Calculated properties

CaSr2Zn9 (C2/m, #12), neutral V_Zn defect (site 1 of 3), 36-atom cell, chemical potentials of the pure elements | HSE (remark: doubtful: it includes the strain energy of another functional's geometry) | defect formation enthalpy ΔH_f: 1.1 eV
NbPt7 (C2/m, #12), neutral Nb_Pt defect (next to 12 Pt), Pt-rich environment, 32 atoms per supercell | r²SCAN+D3(BJ)-ATM | defect formation enthalpy ΔH_f: 0.9 eV
NaBaHgSb (F-43m), neutral Na-on-Ba antisite, 32-atom cell, from the pure elements | r²SCAN+rVV10 (remark: doubtful: it includes the strain energy of another functional's geometry) | defect formation enthalpy ΔH_f: 2.1 eV
BSe4Y5 (I4/m, #87), neutral V_B defect, 40-atom cell, chemical potentials of the pure elements | OFR2 (remark: doubtful: it includes the strain energy of another functional's geometry) | defect formation enthalpy ΔH_f: 1.6 eV
HfSTe (P21/m), neutral Cu interstitial, 24-atom cell, from the pure elements | HSE06+D3(BJ) (remark: doubtful: it includes the strain energy of another functional's geometry) | defect formation enthalpy ΔH_f: 0.7 eV
Bi2Hf3Pd4Sb2 (Fmm2, #42), neutral Hf_i defect, 33-atom cell, chemical potentials of the pure elements | HSE (remark: doubtful: it includes the strain energy of another functional's geometry) | defect formation enthalpy ΔH_f: 1.0 eV
AsGa6P2Sb3 (P1, #1), neutral V_Ga defect (site 3 of 6), 24-atom cell, chemical potentials of the pure elements | r²SCAN+SOC (remark: doubtful: it includes the strain energy of another functional's geometry) | defect formation enthalpy ΔH_f: 2.7 eV
CrN4TaW2 (P1, #1), neutral V_W defect (site 1 of 2), 32-atom cell, chemical potentials of the pure elements | GGA-PBEsol | defect formation enthalpy ΔH_f: 0.2 eV